DFT results

We ran r²SCAN on a neutral Ga-on-Cu antisite (8-fold site) in YCu4Ga (Cmmm) (36-atom cell, from the pure elements) and found that its defect formation enthalpy ΔHf is -0.52 eV. We ran PET-OMat-S (machine-learned potential) on a neutral B interstitial defect in In2Cu9Mg (C2/m, #12) (36-atom cell, from the pure elements) and found that its defect formation enthalpy ΔHf is 1.38 eV. We ran r²SCAN+D3(BJ)-ATM+SOC on a neutral S vacancy (4-fold site) in In5S8 (I-4m2, #119) (26-atom cell, S-rich) (remark: doubtful: it includes the strain energy of another functional's geometry) and found that its defect formation enthalpy ΔHf is -0.69 eV. When a neutral H interstitial defect in RhIrSrO6 (P312, #149) (27-atom cell, from the pure elements) is calculated with r²SCAN+rVV10 (remark: doubtful: it includes the strain energy of another functional's geometry), the defect formation enthalpy ΔHf is -1.30 eV. When a neutral Li interstitial defect in As2SSe2 (P-1, #2) (50-atom cell, from the pure elements) is calculated with PBEsol+D3 (remark: doubtful: it includes the strain energy of another functional's geometry), the defect formation enthalpy ΔHf is -1.64 eV. When neutral antisite Zn on the Hf sublattice in ZnCuHf4 (P4/mcc, #124) (24-atom cell, from the pure elements) is calculated with r²SCAN, the defect formation enthalpy ΔHf is 0.43 eV. We ran LDA on a neutral S vacancy (next to 1 Sn and 2 W) in a sheet of MoWSnS6 (27-atom cell, from the pure elements) (remark: doubtful: it includes the strain energy of another functional's geometry) and found that its defect formation enthalpy ΔHf is 2.44 eV. When neutral antisite Ge on the In sublattice (5-fold site) in In3GeO6 (Cmc21, #36) (40-atom cell, from the pure elements) is calculated with r²SCAN, the defect formation enthalpy ΔHf is 0.82 eV. We ran r²SCAN on neutral antisite Ga on the In sublattice (site 5 of 6) in ordered Sc0.125In0.75Ga0.125N (Pm, #6) (32-atom cell, from the pure elements) and found that its defect formation enthalpy ΔHf is -0.77 eV. When a neutral Pb vacancy in Pb2BaS3 (P-3m1, #164) (24-atom cell, from the pure elements) is calculated with PET-OMat-S (machine-learned potential), the defect formation enthalpy ΔHf is 2.73 eV. When a neutral Zr-on-In antisite in ZrIn2Ga (I4/mmm) (36-atom cell, from the pure elements) is calculated with r²SCAN+D3(BJ)-ATM, the defect formation enthalpy ΔHf is 0.79 eV. When a neutral Li interstitial in Sr2CoNbO6 (Fm-3m) (40-atom cell, from the pure elements) is calculated with mBEEF (remark: doubtful: it includes the strain energy of another functional's geometry), the defect formation enthalpy ΔHf is 4.40 eV. We ran GGA-PBEsol on a neutral S vacancy (site 2 of 6) in ZnHg5S6 (P3m1, #156) (36-atom cell, from the pure elements) and found that its defect formation enthalpy ΔHf is 1.41 eV. When a neutral Hf interstitial in Hf3GaC (Cmcm) (30-atom cell, from the pure elements) is calculated with r²SCAN, the defect formation enthalpy ΔHf is 5.82 eV. We ran r²SCAN on a neutral Ru vacancy (12-fold site) in Ru2Si (C2/m, #12) (36-atom cell, Si-rich) and found that its defect formation enthalpy ΔHf is 1.92 eV. When a neutral Cd vacancy in CdRhF6 (R-3) (32-atom cell, from the pure elements) is calculated with GGA-PBEsol, the defect formation enthalpy ΔHf is 4.55 eV.